DFT results

According to GGA-PBEsol, ordered Si0.5Sn0.5 [Cm] has a minimum pair distance r_min (H atoms omitted) of 2.346 Å.

At the GGA-PBE level, ordered Si0.5Ge0.5 [Cm] shows a minimum pair distance r_min (H atoms omitted) of 2.369 Å.

According to GGA-PBEsol, ordered Ge0.8Si0.2 [C2/m] has a minimum pair distance r_min (H atoms omitted) of 2.406 Å.

At the GGA-PBE level, ordered Ge0.25Si0.75 [C2] shows a minimum pair distance r_min (H atoms omitted) of 2.338 Å.